Calculations on an F atom (in a molecule with no bond to the surface; bonded to H; accepting 2 H bonds from O, donating an H bond to O) of intact adsorbed HF on amorphous Al2O3 surface with OH at an areal density of 7.2 nm⁻² (coverage = 0.90/nm2) with PBEsol ΔSCF on r2SCAN+rVV10 geometries (remark: its lab check passed, but had no case like this; one small patch, and a learned potential made the glass; the surface is metastable, as it has a lower form; at best metastable, as a reacted form is lower) yield an E_B(F 1s) (adsorbate-free surface E_vac = 0, calibrated to one experimental line) of 690.38 eV.

With r2SCAN ΔSCF on r2SCAN+rVV10 geometries, we obtain for an F atom (bonded to Hf of the surface) of reacted XeF2 (split into Xe (with no bond to the surface) and 2 × F (on Hf)) on amorphous HfO2 with 6.7 OH per nm² (coverage 0.84 per nm²) (remark: its lab check passed, but had no case like this; one small patch, and a learned potential made the glass; other products may be lower) an E_B(F 1s) (adsorbate-free surface E_vac = 0, calibrated to one experimental line) of 687.76 eV.